Computed values

compound & system & functional & remark & ¹¹⁵In quadrupolar coupling constant C_Q [MHz] \\
\hline
In-Ga-O in the amorphous phase (In:Ga at. ratio 2:1) & In atom (bonded to 6 O; 2.98 Å from the defect) at interstitial H (charge +1; as a hydroxyl; nearest metals In at 2.5 Å, In at 2.6 Å, Ga at 2.6 Å, In at 3.0 Å and In at 3.3 Å) & LAK on r2SCAN geometries & such values missed their lab check, which had only other elements; a learned potential made the glass & 267 \\
In-Ga-Zn oxide (amorphous, 3:1:1 metal atomic ratio) & In atom (bonded to 5 O; 3.37 Å from the defect) at an O vacancy (charge +2; the missing O was bonded to 2 In and 1 Ga; nearest metals Ga at 1.7 Å, In at 2.1 Å, In at 2.3 Å, In at 3.2 Å and Ga at 3.3 Å) & HSE06 on r2SCAN geometries & such values missed their lab check, which had only other elements; a learned potential made the glass & -191 \\